First-principles data

At the SCAN+rVV10 level, the (11-20) surface of Na2Li2SrP2 (R-3m) (8.8 Å film) (remark: doubtful: it includes the strain energy of another functional's geometry) shows an E_surf of 0.8 J/m². According to vdW-DF3-opt2, Y8P3Te4Se (R-3m) has an electronic density of states near the Fermi level (within about 0.4 eV) of 0.384 states/eV per atom. According to HSE06 hybrid DFT, a (100)-cut slab of AuIn8Bi2 (about 8 Å thick (on the ordered crystal's own axes), with Ag for the outermost In) (remark: doubtful) has an electronic density of states near the Fermi level (within about 0.2 eV) of 0.432 states/eV per atom. At the HSEsol+SOC level, a (100)-cut slab of ordered Hf0.8Ti0.2C (about 7 Å thick ({310} on the underlying cubic axes), with Si for the outermost C) shows an electronic density of states near the Fermi level (within about 0.2 eV) of 0.284 states/eV per atom. At the r²SCAN+D3(BJ)-ATM level, the disodium peroxide(110) surface (Cmce) (10.7 Å film) shows a VBM depth below vacuum of 3.5 eV. According to r2SCAN meta-GGA, BaSr2Au3In9 (Fmm2) has a cell volume per atom of 27 A^3/atom. According to r2SCAN meta-GGA, Ga substituting for B in chalcopyrite CuBSe2 (I-42d) (1 in 8) has an a of 5.323 Å, a unit cell dimension c of 9.867 Å, an average distance from the impurity site to the 4 nearest atoms of 2.377 Å and a ΔV/V (per-atom volumes) of 3.422 %. At the DFT-LDA level, the V2NiCu(110) surface (P4/mmm) (3.5 Å film) (remark: doubtful: it includes the strain energy of another functional's geometry) shows an E_surf of 2.8 J/m². According to HSEsol, a (110) film of YAg2In (about 10 Å thick, with Au for the outermost Ag) has a computed band-gap energy of 0.0 eV. At the r²SCAN+rVV10 level, a Co_V center in A15 V3Pd (1 in 24) shows a substitutional energy of 0.5 eV. At the r2SCAN meta-GGA level, a neutral Ge interstitial in La3Pt4Ge4 (Immm) (33-atom cell) shows a displacement d_max of the most displaced host atom of 1.173 Å. At the TM level, the YWN3(001) surface (C2/c) (8.7 Å film) shows a VBM depth below vacuum of 5.5 eV.